First-principles data

Formula  Space group  Case  Theory  Remark  Result
interstitial-type H defect near the boundary of non-crystalline HfO2 on non-crystalline Al2O3  -  1.9 Å into the amorphous Al2O3 from interface 2, bonded to 1 O at charge +1, bonded to 2 Hf at charge -1  TASK  one site in one model; a metastable level in HSE06; the H stays a proton, with its electrons on the stack's own atoms; its depth differs with its charge; the same calculation in HSE06 missed its lab check  E(0/-1) − E_V, with E_V of amorphous HfO2 1.85 eV
Si-terminated fluorite CoSi2(111) / 4 atomic planes of bcc Mo(110) / Si-terminated fluorite CoSi2(111) junction  -  listed from the bottom up, matched at 8:15:8 surface cells, strained by up to 3%, each crystal's close-packed rows turned from the last one's by 5° then 5°, the two leads aligned  DFT-r2SCAN  this method missed its lab check; an idealized interface  interfacial work of adhesion between Mo and the overlying CoSi2 3.64 J/m2
α-quartz SiO2(0001) with 9.7 OH per nm², all in geminal Si(OH)2 pairs  -  etch step (*O)2Si(OH)2 + HCl(g) → (*O)SiCl(OH)2 + *OH (HCl breaking the Si-O back bond), 1.44 nm² cell  r2SCAN+rVV10  -  Bader charge of the reacting O atom in the activated complex -1.48 e; Bader charge of the reacting Si atom in the activated complex 3.26 e; Bader charge of the reacting Cl atom in the activated complex -0.77 e; Bader charge of the reacting H atom in the activated complex 0.63 e
gas-phase reaction Sn(hmds)2 → Sn(hmds) + hmds  -  hmds: bis(trimethylsilyl)amido  PBE0-D3(BJ)  not checked against measurements  enthalpy of bond dissociation at 298 K 317.5 kJ mol⁻¹; reaction entropy at 298 K and 1 bar 245 J/(mol K)
Ga-substituted wurtzite Al0.67Sc0.33N (8.33% cation-site substitution)  -  (0001) film at +2% biaxial strain, one quasi-random Al28Sc16Ga4N48 cell, uniform polarization reversal through the layered hexagonal structure  HSE06 on r2SCAN+rVV10 geometries  -  calculated electronic band gap (at the transition state) 2.67 eV
regular Hf-O bonding site near the all-amorphous interface of HfO2 on InGaZn4O7  -  1.7 Å into the amorphous HfO2 from interface 2, total charge 0, reaction: among the atoms of Hf-O + HF, a step that breaks In-F, Zn-F, Hf-O, Hf-O and O-H and forms Zn-O, O-H, Hf-F and Hf-F  DFT-HSE06  one path at one site in one model; not checked against measurements  total-energy change from initial to final state 1.02 eV
S substituting for Al at the (211) twin boundary in θ-CuAl2  -  substituting for Al 2.4 Å from the boundary plane, one solute atom per 0.74 nm²  DFT-r2SCAN  not checked against measurements; the solute relaxes over 1 Å off that site  solute segregation energy, referenced to a substitutional site in bulk CuAl2 (negative values favour segregation) -0.17 eV
cyclo[CH(SiH2)CHCHCHCH] adsorbed on Si-terminated C49-TiSi2(021) (axes a < c < b)  -  -  rev-vdW-DF2  -  r_max(C–C), adsorbate-internal bonds 1.57 Å
gas-phase dissociation Au(PMe3) → Au + PMe3  -  -  B2GP-PLYP-D3(BJ)//ωB97X-D3(BJ)  not checked against measurements  BDE(0 K) 1.48 eV
amorphous indium gallium zinc oxide with an atomic ratio of In:Ga:Zn = 1:4:1  -  O atom (neighbours Ga at 1.78 Å (which has 3 O), Ga at 1.90 Å (5 O), In at 2.20 Å (5 O); 2.95 Å from the defect) at an O vacancy (charge +1; the missing O was bonded to 1 In and 2 Ga; nearest metals Ga at 1.5 Å, Ga at 1.8 Å, In at 2.2 Å, Ga at 3.4 Å and In at 3.4 Å)  DFT-r2SCAN  a learned potential made the glass; this form is never the stable one in HSE06  site-projected s spin magnetisation (PAW sphere) 0.004 electrons; n_p↑ − n_p↓ within the atomic PAW sphere 0.074 electrons
NH* → H* + N* on Ni-terminated δ-Ni2Si(100) (b < a < c setting)  -  -  rev-vdW-DF2  not checked against measurements  ΔE_rxn (species adsorbed separately) 0.55 eV
W(110) (clean surface)  -  reaction Hf(NO3)4 → HfN4O12* (with its ring open) at a full inhibitor layer of acetic acid (bound by AcOH → C2H3O2* + ½ H2; 7.4 per nm²), less one molecule per cell,, 1.48 nm² cell  r2SCAN+rVV10  an unconfirmed saddle; the inhibitors move aside, over an unknown barrier  q_B(reacting N, TS) from Bader charge analysis 0.54 e; q_B(reacting O, TS) from Bader charge analysis -0.71 e
alpha-MgPd3  I4/mmm, No. 139  r2SCAN structure  LAK + Boltzmann transport with a constant mean free path  the same calculation in r2SCAN missed its lab check; the mean Hall coefficient's sign depends on the scattering that is assumed  ordinary R_H at 295 K (H ∥ a, low-field limit, negative if electron-like) 0.928 ×10⁻¹⁰ m³/C; low-field ordinary Hall coefficient R_H at 295 K for B ∥ c -0.383 ×10⁻¹⁰ m³/C; direction-averaged initial slope dρ_H/dB of the ordinary Hall resistivity at 295 K (negative if electron-like) 0.491 ×10⁻¹⁰ m³/C
SiC  P63mc  double Shockley stacking fault (5,1) on (0001), 6H polytype, Zhdanov numbers counted towards the Si face, repeated every 45 Å  HSE06 on r2SCAN geometries  a shift away from the gap comes only from the repetition  calculated BGN 0.354 eV; valence band maximum relative to that of the perfect crystal -0.006 eV; conduction-band-edge shift with respect to the defect-free crystal, ΔE_CBM -0.360 eV
In2O3 in the amorphous state  -  O atom (bonded to 4 In; 3.54 Å from the defect) at interstitial H (charge -1; as a hydroxyl; nearest metals In at 2.7 Å, In at 2.8 Å, In at 2.9 Å, In at 3.0 Å and In at 3.1 Å)  HSE06 on r2SCAN geometries  such values missed their lab check; a learned potential made the glass; it may ionize in a larger cell; metals trap two of the electrons, and in HSE06 such forms are almost never as stable as charge +1  ¹⁷O quadrupole coupling constant (C_Q) 2.86 MHz
amorphous indium gallium zinc oxide with an atomic ratio of In:Ga:Zn = 2:2:1  -  Zn atom (neighbours O at 1.95, 1.97, 1.97 and 2.02 Å; nearest metal Ga at 2.94 Å), defect-free, quenched sample 7  DFT-r2SCAN  not checked against measurements; a learned potential made the glass  Zn 1s binding energy shift without final-state effects, relative to the Zn average in the defect-free film -0.04 eV
amorphous Ga-Zn oxide (Ga:Zn = 1:2)  -  O atom (bonded to 3 Zn; to 4 Zn without the defect; 2.96 Å from the defect) at interstitial H (charge -1; as H on metal; nearest metals Zn at 1.6 Å, Zn at 1.6 Å, Zn at 2.6 Å, Zn at 2.8 Å and Zn at 3.5 Å)  HSE06 on r2SCAN geometries  such values missed their lab check; a learned potential made the glass; usually not the lowest form at this charge; includes a lasting rearrangement of the glass  ¹⁷O quadrupole coupling constant (C_Q) 4.69 MHz
surface-bound CHC layer on (010)-oriented ScSi with scandium–silicon termination (unit cell with c < a < b)  -  1.16 nm² cell  rev-vdW-DF2  not checked against measurements; the surface itself rearranges; at best metastable in rev-vdW-DF2  integral formation energy per adsorbate at 9.5 nm⁻², CH4(g)/H2(g) references 3.65 eV
SiGe (F-43m) with N on 3.7% of the Ge sites (8.7×10²⁰ cm⁻³)  -  ordered alloy, periodic array of neutral dopants, at the undoped r2SCAN lattice, site symmetry 3m, no spin-orbit coupling  LAK on r2SCAN geometries  not checked against measurements; another form is close in energy, and other methods may prefer it  calculated mean energy of the minority-spin in-gap impurity band above the valence band maximum 0.90 eV; calculated offset from the valence band maximum to the lower edge of the minority-spin in-gap dopant band 0.21 eV; calculated energy above E_v of the top of the minority-spin impurity band in the band gap 1.26 eV; occupied fraction of the minority-spin impurity band in the gap 0.0 %; N character of the minority-spin in-gap impurity band 12 %; contribution from the neighbours of N to the impurity band in the band gap (minority spin) 32 %
one Mo atom on free-standing monolayer 1H-MoS2 with one S vacancy in the upper face, at 4% biaxial tension  -  at the transition state for passing through  r2SCAN+rVV10  the top is a crossing of two electronic states; a lower path may be missing  deformation energy of the sheet 3.73 eV
shorted TiN/PbTiO3/TiN ferroelectric capacitor (tetragonal P4mm film, all layers (001)-oriented)  -  16 cation planes thick, ending in TiO2 below and PbO above, rock-salt TiN strained to fit the film, abrupt single-domain model, polarized toward the top interface  r2SCAN+rVV10  the same calculation in HSE06 missed its lab check; the electrode is strained by up to 8.1%; sensitive to the k-mesh; carriers spilled into the film in r2SCAN+rVV10, so barriers and fields reflect a pinned band edge, not the interface  electron SBH at the interface on the tail side of the polarization vector -0.05 eV; electron Schottky barrier height with polarization pointing toward the interface -0.21 eV; Φ_p (P pointing away from the interface) 2.07 eV; hole barrier Φ_h at the interface with positive bound polarization charge 2.24 eV
Nb at a Σ = 13 (510)[001] symmetric tilt GB in body-centred cubic Mo  -  one solute atom per 0.76 nm²  DFT-r2SCAN  this method missed its lab check  minimum segregation energy over all sites, relative to a substitutional site in bulk Mo (negative if bound) -0.44 eV
gadolinium- and scandium-doped Pca2_1 Hf0.5Zr0.5O2 with the two dopants on 6.25% and 6.25% of the cation sites respectively and 3.12% of the O sites vacant for charge compensation  -  stress-free, one quasi-random Hf14Zr14Gd2Sc2O62 cell  DFT-PBEsol  not checked against measurements; the polar phase is strongly distorted  a-axis lattice constant 5.207 Å; b 5.068 Å; c lattice parameter 5.103 Å
interstitial O in an Ru(0001)-electroded amorphous SiO2 stack with an areal O excess of 1.1 nm⁻²  -  1.1 Å from the electrode's outer plane at interface 2, 10.5×10¹³ per cm²  LAK  one site in one model; only its sign was checked against measurements  electron barrier shift (positive for an increase in effective work function) 0.09 eV